Task: estimate the r²SCAN result for a Zn atom (bonded to 4 O; 3.87 Å from the defect) at an O vacancy (charge +2; the missing O was bonded to 1 Ga and 3 Zn; nearest metals Ga at 2.0 Å, Zn at 2.1 Å, Zn at 2.6 Å, Zn at 2.7 Å and Ga at 3.2 Å) in amorphous Ga-Zn-O with Ga:Zn = 1:5 (remark: not checked against measurements; a learned potential made the glass; without the cell's charged background, about 0.2 eV higher per unit of positive charge; with the core hole its sign may differ).
Answer: initial-state Zn 1s core-level binding energy shift relative to the Zn average in the defect-free film 0.48 eV and change in the atom's initial-state Zn 1s binding energy on introducing the defect 0.57 eV

Q: What does r²SCAN give for a Zn atom (neighbours O at 1.87, 1.91 and 1.93 Å; nearest metal Zn at 2.79 Å; 2.8 Å from the defect) at an O vacancy (charge +2; the missing O was bonded to 4 Zn; nearest metals Zn at 2.0 Å, Zn at 2.4 Å, Zn at 2.8 Å, Zn at 2.8 Å and Zn at 3.1 Å) in amorphous In-Zn-O with In:Zn = 1:2 (remark: not checked against measurements; a learned potential made the glass; includes a lasting rearrangement of the glass; without the cell's charged background, about 0.2 eV higher per unit of positive charge; with the core hole its sign may differ)?
A: The initial-state Zn 1s core-level binding energy shift relative to the Zn average in the defect-free film is 0.99 eV and the change in the atom's initial-state Zn 1s binding energy on introducing the defect is 1.03 eV.